| Formula | Symmetry | Method | Remark | Mixing enthalpy with respect to Cm In2Ga3As4Sb and Cm In2Al3As4Sb [meV atom⁻¹] |
|---|---|---|---|---|
| In2AlGa2As4Sb | Cm | r²SCAN+D3(BJ) | doubtful: it includes the strain energy of another functional's geometry | 0.145 |